Computed values

1. LaO6SbTi in P312: HSE06 hybrid DFT (remark: doubtful: it includes the strain energy of another functional's geometry) formation energy -2.76 eV/atom
2. B3Bi3InP in Pmm2: r2SCAN meta-GGA formation energy 0.54 eV/atom
3. FeGe2SeTe2 in Immm: TM (remark: not the ground state; doubtful: it includes the strain energy of another functional's geometry) formation energy 0.04 eV/atom
4. Ga2STe2 in R-3m: GAM (remark: doubtful: it includes the strain energy of another functional's geometry) formation energy -0.02 eV/atom
5. OSe2Tl6 in P-3m1: MACE-MPA-0 (machine-learned potential) formation energy -0.44 eV/atom
6. CuPSiZr in P4/nmm: HSE06 hybrid DFT (remark: doubtful: it includes the strain energy of another functional's geometry) formation energy -0.82 eV/atom
7. As2BGa3N2 in Pm: r2SCAN meta-GGA (remark: doubtful: it includes the strain energy of another functional's geometry) formation energy -0.15 eV/atom
8. C2Fe2La in I4/mmm: DFT (PBEsol) formation energy -0.33 eV/atom
9. Ta2MoRe in Fm-3m: r2SCAN meta-GGA formation energy -0.38 eV/atom
10. NiAu7 in I4/mmm: BEEF-vdW (remark: doubtful: it includes the strain energy of another functional's geometry) formation energy 0.12 eV/atom
11. AsPt5Sc in P4/mmm: HSE06 hybrid DFT (remark: doubtful: it includes the strain energy of another functional's geometry) formation energy -0.95 eV/atom
12. AlGaSe3 in Pmm2: HSE06 hybrid DFT formation energy -0.84 eV/atom
13. TaMoNiGa5 in Pmm2: SevenNet-l3i5 (machine-learned potential) formation energy -0.20 eV/atom
14. La5P4Se in R-3m: GAM (remark: doubtful: it includes the strain energy of another functional's geometry) formation energy -1.22 eV/atom
15. MoSi4TiZr2 in Pm: rev-vdW-DF2 (remark: doubtful: it includes the strain energy of another functional's geometry) formation energy -0.67 eV/atom
16. BiCaCu in P6_3mc: HSE06 hybrid DFT (remark: doubtful: it includes the strain energy of another functional's geometry) formation energy -0.60 eV/atom